Computed values

1. wurtz-stannite Ag$_2$CdGeS$_4$: HSE06+D3 magnetic moment per atom 0.00 μB per atom
2. Ga$_2$LiNaO$_{12}$Si$_4$ (No. 5): hybrid DFT (HSE06) calculated direct band gap 6.70 eV
3. GaN$_4$PZn$_2$ (No. 82), (110) surface: DFT (r2SCAN) surface energy per unit area 2.78 J/m2
4. AlIn$_3$N$_4$ (No. 8): r²SCANh calculated direct band gap 1.37 eV, calculated band gap with SOC 1.38 eV, volumetric mass density 6.31 g/cc, energy above the convex hull of competing phases 70 meV/atom
5. ferroelectric orthorhombic hafnium dioxide, palladium in an interstitial position (Pd$_{i}$): DFT (r2SCAN) (remark: with the framework broken) E$_{bind}$ (single Pd interstitial) -5.23 eV
6. CuHg$_2$Te$_3$ (No. 44), (011) surface: r²SCAN+rVV10 surface energy per unit area 0.35 J/m2
7. Cu$_3$PdZr$_4$ (No. 8), (001) surface: DFT (r2SCAN) surface energy per unit area 1.63 J/m2
8. strontium gallate (No. 14): an optimally tuned hybrid (PBE-based) tuned percentage of short-range HF exchange 28.5 %, mean-square spread of the Wannier orbital chosen for optimal tuning 1.07 Å²
9. PaN (Fm-3m): DFT (r2SCAN) formation energy from the elements -1.79 eV/atom
10. C$_4$CoSc$_3$ (No. 71): r²SCAN+rVV10 magnetic moment per atom 0.00 μB per atom
11. MgZnSeS (P3m1), Ge on Se's site: the study of a defect (r²SCAN, against HSE06's band edges) E$_{form}$ (mid-gap Fermi level, growth conditions favoring the defect) 2.61 eV
12. Ba$_3$Ca$_2$N$_6$Si$_2$ (No. 15): DFT (r2SCAN) compression modulus 83 GPa
13. MoPd$_3$ (No. 166): DFT (r2SCAN) formation energy from the elements -0.03 eV/atom
14. α-Pb3V2O8 (C2): G0W0 with spin-orbit coupling calculated E$_g$ 4.43 eV
15. FePd$_7$ (No. 139): DFT (r2SCAN) equilibrium crystal shape (ECS) elongation 1, flatness of the crystal's equilibrium form 1.03, weighted surface energy γ̄ (Wulff shape) 1.674 J/m2, 5 nm particle formation energy 0.088 eV/atom, sphericity of the Wulff shape 0.94
16. magnesium polonide (No. 216), (110) surface: band alignment in G0W0 (on r²SCAN's bands) depth of the G0W0 quasiparticle conduction band edge below the vacuum level 4.03 eV, G0W0 hole injection barrier from rutile TiO$_2$ -1.58 eV, minimum band offset relative to rutile TiO$_2$ (G0W0) -1.58 eV, electron barrier height Φ$_e$ from rutile-phase TiO$_2$ for the most stable surface in G0W0 0.76 eV
17. Nb2N3 (Pnma): DFT (r2SCAN) volumetric mass density 7.57 g/cc, energy above the convex hull of competing phases 13 meV/atom, cohesive energy per atom 6.57 eV/atom, total density of states (TDOS) at E$_F$ 0.24 per eV per atom
18. Sc2TaN3 (Pnma), (010) surface: r²SCAN+rVV10 surface energy per unit area 1.68 J/m2
19. KTP-type AsO$_5$RbSn: DFT (r2SCAN) V/N 15.9 Å³ per atom
20. CdPt$_2$ (No. 141), (001) surface, sites: 1: RPA, on RPBE's structures H adsorption energy (RPA) -0.35 eV
21. GaNiTi (No. 189): DFT (r2SCAN) calculated E$_g$ 0.00 eV
22. CrIr$_5$ (No. 12): DFT (r2SCAN) shear elastic modulus 213 GPa, elastic modulus 526 GPa
23. Ga$_4$InRh$_5$ (No. 123), (105) surface: DFT (r2SCAN) WF 4.85 eV
24. InGa3N4 (Cm), Co on Ga's site: the study of a defect (r²SCAN, against HSE06's band edges) E$_{form}$ (mid-gap Fermi level, growth conditions favoring the defect) 1.45 eV